First-principles data

At the TM level, Sc3Zn2In (P4/mmm) (remark: doubtful: it includes the strain energy of another functional's geometry) shows an E_f of -0.4 eV/atom.
At the optPBE-vdW level, a slab model of the (100) surface of BaAg2Ge2 (thickness ≈ 9 Å, Au substituted for the outermost Ag) shows a vacuum work function of 4.0 eV.
According to r2SCAN+rVV10, a neutral vacancy on the rubidium sublattice (VRb) in RbLiCl2 (No. 129) (32-site supercell) (remark: doubtful: the moment doesn't fit the electron count, so bands are partly filled on this k-mesh) has a calculated max. energy gap near EF of 5.892 eV and a calculated E_LUMO − E_HOMO of 0.000 eV.
According to PET-MAD-S 1.6 (machine-learned potential), Zr2RuZn (No. 123) has a volume per atom of 18 Å3/atom.